First-principles data

rock-salt titanium nitride (Fm-3m, No. 225), ε_biax = +3% in the (001) plane, all other strains zero | GFN1-xTB (tight binding) (remark: without LO-TO splitting) | highest optical phonon frequency at Γ 275 1/cm